DFT results

Q: What does r2SCAN meta-GGA give for the (0001) surface of LaTa₇O₁₉ (lanthanum heptatantalate) (space group P6̄c2) (outermost layer a half-occupied layer of O, subsurface O, from the bulk band edges)?
A: The ionisation energy is 9.30 eV.

Task: estimate the HSE06 hybrid DFT result for the (100) surface of C10H8CoN8O2 (space group P-1) (ending in half a plane of O2H2 over half a plane of H, CNH2 (out of C2N2H2), half a plane of C, H, CN (out of C2N2H2), half a plane of H, H, half a plane of O2H2 and N, from the bulk band edges).
Answer: ionisation energy 6.44 eV

Task: estimate the r²SCAN+U result for V₂SiO₄(110) (space group Pnma) (outermost layer 2 O, subsurface SiO, from the bulk band edges).
Answer: ionisation energy 4.76 eV

Q: What does HSE06 hybrid DFT give for Ca₂MgMoO₆(101̄) (space group P2₁/c) (outermost layer O, subsurface O and O, from the bulk band edges)?
A: The ionisation energy is 7.76 eV.